Calculated properties

formula  space group  case  functional  result
Co3Al2Ge2  Immm  +0.5% biaxial strain in the (100) plane  r²SCAN  density of states within about 0.2 eV of the Fermi level 0.408 states/eV per atom; energy relative to the unstrained cell 0.524 meV/atom; mean in-plane stress, positive in tension 1.446 GPa
NiSiGe  F-43m, No. 216  in the NiAlGe lattice  r²SCAN  density of states within about 0.2 eV of the Fermi level 0.312 states/eV per atom; mean Fermi velocity 7.729 10⁵ m/s; largest spin moment on one atom 0.000 μB; Drude plasma energy (mean over directions) 6.179 eV; resistivity times mean free path, ρλ (mean over directions) 11.47 10⁻¹⁶ Ω m²
LaZr2Ir2  I4/mmm  -  HSE  density of states within about 0.2 eV of the Fermi level 0.627 states/eV per atom
Hf3NbGa2N2  P3m1  -  HISS  density of states within about 0.2 eV of the Fermi level 0.343 states/eV per atom